Simulation summary

1. zircon-type YbAsO4, +3% [001] uniaxial strain, lateral dimensions fixed: MACE-MPA-0 (machine-learned potential) energy relative to the unstrained cell 7.133 meV/atom, uniaxial stress, positive in tension 5.078 GPa
2. Cd2Hg2S3Se (Pm, No. 6), (010) plane strained biaxially by -2.25%, remaining dimensions unchanged: Stillinger-Weber (force field) energy relative to the unstrained cell 12.13 meV/atom, mean in-plane stress, positive in tension -3.499 GPa
3. Y5Ti3N8 (R-3m, No. 166), uniaxial [1-100] strain of +0.8%: PET-OMat-S (machine-learned potential) energy relative to the unstrained cell 0.712 meV/atom, uniaxial stress, positive in tension 2.310 GPa
4. CoAgCu3 (R3m, No. 160), (0001) plane strained biaxially by -3%: r2SCAN meta-GGA (remark: doubtful: two programs disagree under PBEsol) energy relative to the unstrained cell 26.65 meV/atom
5. Ti3Co3GeSi2 (P-6, No. 174), uniaxial [0001] strain of +1.5%: SevenNet-0 (machine-learned potential) energy relative to the unstrained cell 1.030 meV/atom, uniaxial stress, positive in tension 1.701 GPa
6. BaCuPS4 (I-4), +1.5% biaxial strain in the (001) plane: PET-OMAD-S (machine-learned potential) energy relative to the unstrained cell 1.643 meV/atom, mean in-plane stress, positive in tension 0.746 GPa
7. Cu2HfSSe2 (C2/m, No. 12), uniaxial [010] strain of +1.2%: BEEF-vdW energy relative to the unstrained cell 0.760 meV/atom, uniaxial stress, positive in tension 1.002 GPa
8. In2Al5Sb6As (R3m, No. 160), (0001) plane strained biaxially by -4.5%, remaining dimensions unchanged: r2SCAN-L energy relative to the unstrained cell 53.58 meV/atom, mean in-plane stress, positive in tension -6.909 GPa